PBEsol gives Ge₂SnSiO₈ (#6) a smallest first-neighbour distance of germanium of 1.894 angstrom and a longest Ge–neighbour distance in the first coordination sphere of 1.921 angstrom.
PBEsol predicts that GeSiN2O (Cm) (remark: doubtful) has a smallest first-neighbour distance of germanium of 1.769 angstrom.
PBEsol gives IrNi₃Ge₂Si₂ (#6) a smallest first-neighbour distance of germanium of 2.354 angstrom and a longest Ge–neighbour distance in the first coordination sphere of 2.783 angstrom.
PBEsol gives Si2CGe (Cm) a smallest first-neighbour distance of germanium of 2.267 angstrom and a longest Ge–neighbour distance in the first coordination sphere of 2.426 angstrom.
r2SCAN gives GeSi₇ (#12) a smallest first-neighbour distance of germanium of 2.386 angstrom and a longest Ge–neighbour distance in the first coordination sphere of 2.398 angstrom.
PBEsol predicts that ZrVSiGe (#25) ((001) biaxial strain, ε = +2.4%) (remark: doubtful) has a smallest first-neighbour distance of germanium of 2.677 angstrom.
PBEsol gives SnGeSi₂O₈ (#5) (remark: doubtful) a smallest first-neighbour distance of germanium of 1.742 angstrom and a longest Ge–neighbour distance in the first coordination sphere of 1.743 angstrom.
PBE predicts that Sn₂GeSi (#6) has a smallest first-neighbour distance of germanium of 2.494 angstrom and a longest Ge–neighbour distance in the first coordination sphere of 2.727 angstrom.